Simulation summary

compound  symmetry  case  theory  remark  result
Sb-for-Si substitutional defect at the coincidence heterointerface between C54 TiSi2(001) and Ti-terminated TiN(111)  -  one solute atom per 1.38 nm², matched at 7:19 surface cells, rotated by 4.2°, TiN strained by -3.1% and -3.6%, with a the shortest axis and c the longest  r2SCAN  this method missed its lab check; an idealized interface, with no sites tried inside the TiN; may not be fully relaxed; the host has moments that may be an artifact; the interface was relaxed in a higher electronic state; the conductor would break within itself first  effect of solute on work of separation, per solute atom, Rice-Wang (positive = cohesion-enhancing, negative = embrittling), TiN-side fracture surface carrying the solute -2.03 eV; shift in the work of separation per unit interface area due to segregation, for cleavage leaving the solute on TiN -0.24 J m-2
amorphous In-Ga-O with In:Ga = 1:2  -  Ga atom (bonded to 5 O; 2.55 Å from the defect) at an O vacancy holding two H (charge +2; as one H on metal and a hydroxyl; the missing O was bonded to 3 Ga; nearest metals Ga at 2.0 Å, Ga at 2.1 Å, Ga at 2.3 Å, Ga at 2.8 Å and Ga at 3.1 Å)  LAK on r2SCAN geometries  such values missed their lab check; a learned potential made the glass  ⁷¹Ga C_Q 8.8 MHz
B1 MgO  -  Li dopant on a Mg site adjacent to a Na dopant on a Mg site, charge 0, spin 1, about C2v symmetry, nucleus: O with 5 Mg at 2.07 to 2.13 Å and 1 Li at 2.11 Å, 3.02 Å from the atom with the most spin, mean of 2 alike  r2SCAN on HSE06 geometries  HSE06, which gave the structure, may spread the hole too far; in a test radical the isotropic part was over 25% off the all-electron value  isotropic hyperfine parameter a for ¹⁷O -7.36 MHz; electron–nuclear dipolar coupling constant T for ¹⁷O (A∥ = A_iso + 2T) -6.92 MHz
a-Ta2O5 with OH coverage of 4.7 nm⁻²  -  C atom (in C7H12HfNO; bonded to 3 H and N; one of 2 alike) of the adsorbed product of the step O-Hf(C5H5)(NMe2)2* + H2O → O-Hf(C5H5)(NMe2)(OH)* + HNMe2 (earlier: HfCp(NMe2)3 binds at O-H and loses NMe2 as HNMe2), at a coverage of 0.79/nm²  r2SCAN ΔSCF on r2SCAN+rVV10 geometries  its lab check passed, but had no case like this; one small patch, and a learned potential made the glass; the surface is metastable, as it has a lower form; the product may have lower forms  C 1s BE (vs. E_vac of the adsorbate-free surface, one-point calibration to experiment) 290.20 eV
Ti5Si3(0001) slab with one Cu atom substituted at the Ti site 5.1 Å below its Si/Ti-terminated surface  -  -  r2SCAN+rVV10 on rescaled rev-vdW-DF2 geometries  the same calculation in rev-vdW-DF2 missed its lab check on pure metals; the slab may have a lower magnetic state  substitution energy of Cu for Ti relative to bulk Cu and bulk Ti 2.13 eV
anosovite-type Ta3N5  -  K interstitial, μ_K − μ_K(elemental) = -0.75 eV  r2SCAN with HSE06 band edges  a lower state may be missing; not checked against measurements  charge-state +1 formation energy (EF at the VB maximum) -0.26 eV; formation energy for EF in the middle of the band gap 0.88 eV
ordered Hf0.5Zr0.5O2  Pc, No. 7  Sr dopant on a Hf site adjacent to a H interstitial, ordered alloy, ground-state structure in each charge state  DD-r2SCAN  not checked against measurements  ΔV_rel (q = -1, EF = EV) 14.8 Å3; relaxation volume in charge state -1 with the Fermi level at the conduction band minimum 12.6 Å3; dE_f/dε_∥ ((001) biaxial strain, tension positive, charge state -1, EF = E_VBM) -272 meV/%; first derivative of the defect formation energy with respect to tensile strain, [100] uniaxial stress, q = -1, Fermi level pinned at the top of the valence band -60 meV/%
diamond cubic Si  Fd-3m, No. 227  B at a substitutional site adjacent to Te at a substitutional site, total spin moment of 0 μB in the +1 charge state and 1 μB in the 0 charge state  r2SCAN + one-dimensional multiphonon theory with HSE06 coupling  depends on the cell's size; other routes probably dominate; such values missed their lab check badly, and real capture can be far faster  direct multiphonon electron capture cross-section at room temperature, charge state +1 2.6e-14 cm²
reaction Al(CH3CH(CH2)CH3)2* → Al(CH3CH(CH2)CH3)* + CH3CH(CH2)CH3* on Al-terminated D023-ZrAl3(110)  -  -  r2SCAN+rVV10//rev-vdW-DF2  this method puts whole depositions too far uphill  energy change of the surface reaction, each species adsorbed on its own -0.03 eV
gas-phase oxidative addition of CH4 to CuI to form CuH(CH3)I  -  -  PBE0-D3(BJ)//ωB97X-D3(BJ)  the same calculation in ωB97M-V missed its lab check on activation energies  TS enthalpy relative to isolated reactants (triplet surface, T = 298 K) 328.2 kJ mol⁻¹
amorphous Ga-Zn-O with Ga:Zn = 1:2  -  O atom (of a hydroxyl; neighbours Zn at 2.04 Å (which has 4 O), Zn at 2.05 Å (4 O), Zn at 2.12 Å (4 O); H at 0.979 Å; 0.98 Å from the defect) at interstitial H (charge +1; as a hydroxyl; nearest metals Zn at 2.3 Å, Zn at 2.4 Å, Ga at 2.5 Å, Zn at 2.5 Å and Zn at 2.5 Å)  r2SCAN  not checked against measurements; a learned potential made the glass; without the cell's charged background, about 0.2 eV higher per unit of positive charge; with the core hole its sign may differ  initial-state O 1s core-level shift (CLS) from the mean O binding energy in the defect-free film 1.13 eV; ΔEB(O 1s, initial state) with respect to the same site in the defect-free cell 1.86 eV
uncovered (0001) face of ruthenium  -  Ru atom (bonded to 5 O, and to 2 Ru of the surface) of intact adsorbed Ru(acac)3, at a coverage of 0.63/nm²  RPBE ΔSCF on r2SCAN+rVV10 geometries  not checked against measurements; partly dissociated, with a bond stretched by over 18%; less sure for a transition metal in a compound  core-level Ru 3d5/2 binding-energy shift (relative to Ru bonded to 10 C in gaseous RuCp2, after adding the adsorbate-free surface's work function) -0.27 eV